Calculated properties

amorphous HfO₂ surface with 6.7 F atoms per nm², reaction F* + MoO2Cl2 → MoO2FCl2* (bound by one of its O in the place of that F), 1.19 nm² cell, gas at 10 Pa
functional: transition-state theory on r2SCAN+rVV10
remark: this method missed its lab check on sticking probabilities; a lower path may exist; includes a rearrangement of the surface; one patch of a glass that a learned potential made; the product can fall back, so it assumes a further step that takes 1 s; the slab has a lower form; with estimated vibrations
log10(r_net / s⁻¹) per site at 150 °C, competing reactions neglected: -5.1
log10(r_net / s⁻¹) per site at 250 °C, competing reactions neglected: -4.5
log10(r_net / s⁻¹) per site at 350 °C, competing reactions neglected: -5.8
log10(r_net / s⁻¹) per site at 450 °C, competing reactions neglected: -6.8

clean TiN(100), reaction [C4H9S]* + TiI4 → I* + [C4H9S]TiI3* at a full inhibitor layer of butanethiol (bound by BuSH → C4H9S* + ½ H2; 5.6 per nm²), less one molecule per cell,, 1.78 nm² cell
functional: r2SCAN+rVV10
remark: not checked against measurements; the reference layer relaxed to a lower form; the top is only an upper limit; the top may be a constrained point on the way into the layer; the top of the way in, as none of the reaction's own was located
saddle-point energy relative to the isolated reactants: 1.57 eV